First-principles data

According to SG4, a neutral Ta-on-Sn antisite (site 1 of 2) in TaSn3S8 [P-3m1] (36-atom cell, from the pure elements) (remark: doubtful: it includes the strain energy of another functional's geometry) has a formation energy of -1.40 eV.